Simulation summary

HSE06 run on Pb2Cu3B4O11 (space group P2/c) finished: calculated E_g^dir = 3.99 eV, calculated band gap with SOC = 3.91 eV
r2SCAN run on CoNiPd (space group I4mm) finished: 450 nm reflectance = 60 %, 550 nm reflectance = 73 %, 633 nm reflectance = 73 %, 650 nm reflectance = 73 %